{"formula": "aqueous [Al(C10H12N2O8)]⁻ ion", "case": "distorted octahedral, singlet, ligand bound by 2 amine N and 4 carboxyl O; ligand, in any protonation state: ethylenediaminetetraacetate", "xc": "ωB97M-V/SMD//B3LYP-D4 with no outer waters", "lowest Wiberg bond order from Al to the ligand's carboxyl O": 0.41, "highest Wiberg bond order from Al to the ligand's carboxyl O": 0.44, "Wiberg bond order from Al to the ligand's amine N": 0.29}